low quartz (silicon(IV) oxide), substitutional niobium impurity at the silicon site, charge 0, spin 1/2, about C2 symmetry, nucleus: Nb with 4 O at 1.89 to 1.90 Å, part of the defect and with the most spin
functional: HSE
remark: transition-metal guests' couplings missed their lab check; much of the isotropic part may be the PAW potential's error; the PAW potential put a test molecule's isotropic part far off; the orbital term is left out, and may be large
smallest-magnitude principal value of the ⁹³Nb hyperfine tensor: 149 MHz
⁹³Nb HFC principal value (middle in magnitude): 178 MHz
largest-magnitude principal value of the ⁹³Nb hyperfine tensor: 395 MHz
core-polarization contribution to the ⁹³Nb isotropic hyperfine coupling constant: -43.0 MHz

diamond cubic elemental silicon in Fd-3m, No. 227, niobium substitutional, charge 0, spin 1/2, about D2d symmetry, nucleus: Nb with 4 Si at 2.51 to 2.52 Å, part of the defect and with the most spin
functional: HSE
remark: transition-metal guests' couplings missed their lab check; much of the isotropic part may be the PAW potential's error; the PAW potential put a test molecule's isotropic part far off; the orbital term is left out, and may be large
smallest-magnitude principal value of the ⁹³Nb hyperfine tensor: 32.0 MHz
⁹³Nb HFC principal value (middle in magnitude): 32.0 MHz
largest-magnitude principal value of the ⁹³Nb hyperfine tensor: -159 MHz
core-polarization contribution to the ⁹³Nb isotropic hyperfine coupling constant: -33.2 MHz